Crystal & Space group & System & Theory & Result & experiment \\
\hline
trigonal Nb2Hf(11-20) slab & P-3m1 & 4.7 Å slab & PET-OMAD-S (machine-learned potential) & surface energy per unit area 1.87 J m-2 & - \\
Mg2Zn & C2/c & (001) surface, 12.4 Å film & GGA-PBE & E_vac − EF 3.82 eV & - \\
gallium antimonide(110) slab & - & 12.8 Å slab & SCAN & conduction band minimum below the vacuum level 4.08 eV & electron affinity = 4.06 eV (single crystal, (110) face, photoelectric threshold minus gap) \\
Nb2CN & Imm2 & - & GGA-PBEsol & electronic density of states near the Fermi level (within about 0.4 eV) 0.484 states/eV per atom & - \\